First-principles data

At the r²SCAN level, beta-Mn₂V₂O₇ (C2/m, No. 12) (under biaxial strain of -0.8% in the (001) plane) shows a magnetization M of 0.9 Bohr magnetons per atom.